DFT results

compound; space group; case; theory; remark; work function [eV]
(100) TiVAs surface; P4/nmm; 8.9 Å film; MS0; -; 3.9
Ti4Mo; P21/m; (010) surface, 8.7 Å film; r2SCAN; -; 4.2
(001) Hf2Mo2C3 surface; C2/m; 10.4 Å film; PBEsol; -; 4.0
NiCu5; Amm2; (010) surface, 3.8 Å film; r2SCAN; -; 4.5
(111) L12 YbIn3 surface; -; 10.5 Å film; HSE06; -; 3.8
(10-10) YPdZn surface; P-62m; 18.7 Å film; vdW-DF3-opt2; -; 3.5
Sr2AuAl; R3m; (11-20) surface, 9.0 Å film; PBEsol; -; 3.0
(100) SrMg2PtGa surface; I4mm; 6.6 Å film; PBEsol; -; 3.4
Hf2TiSe2Te4; -; neutral Hf vacancy in a sheet, 27-atom cell; LDA; doubtful; 5.2
CrWN2; R3m; (11-20) surface, 7.1 Å film; r2SCAN; not the ground state; 4.5
(101) Mg5Zn4Al4 surface; I4/m; 11.3 Å film; PBEsol; -; 3.9
(10-10) MoPd3 surface; R-3m; 7.9 Å film; r2SCAN+rVV10+SOC; -; 4.8
(11-20) SrAl2H2 surface; P-3m1; 6.8 Å film; vdW-DF2; -; 3.9
(10-10) UCuGa surface; P63/mmc; 4.0 Å film; PBEsol+SOC; -; 4.6
Al5P3AsSb; R3m; (11-20) surface, 6.0 Å film; PBEsol; -; 5.1
Hf2ZrO; Pnna; (110) surface, 9.4 Å film; MS1; -; 3.3